We ran r²SCAN, of the electrons alone, at long wavelengths on rhombohedral KSbTe$_{2}$ (No. 166) and found that its birefringence δ is 1.416 and its refractive index n is 3.440.

When Cs3AsO4 (Pnma) is calculated with r²SCAN, of the electrons alone, at long wavelengths, the birefringence δ is 0.003 and the refractive index n is 1.678.

We ran HSE06, of the electrons alone, at long wavelengths on orthorhombic NaLaO$_{3}$H$_{2}$ (No. 69) and found that its birefringence δ is 0.127 and its refractive index n is 1.664.

We ran r²SCAN, of the electrons alone on AuPO4 (Ibam) and found that its birefringence δ is 0.630 and its refractive index n is 2.095.

We ran r²SCAN, of the electrons alone, at long wavelengths on Ca(N3)2 (Fddd) and found that its birefringence δ is 0.389 and its refractive index n is 1.746.

We ran r²SCAN, of the electrons alone, at long wavelengths on NaAu3Se2 (P-3m1) and found that its birefringence δ is 0.565.

When LiAlSiO4 (P6422) is calculated with r²SCAN, of the electrons alone, at long wavelengths, the birefringence δ is 0.007 and the refractive index n is 1.517. In the lab, LiAlSiO4 (eucryptite) shows a size of the birefringence of 0.014 (at 589 nm). In the lab, LiAlSiO4 (α-eucryptite) shows a refractive index of 1.572 (single crystal, at 589 nm, single value).

We ran HSE06, of the electrons alone, at long wavelengths on monoclinic MgHF (No. 12) and found that its birefringence δ is 0.166 and its refractive index n is 1.421.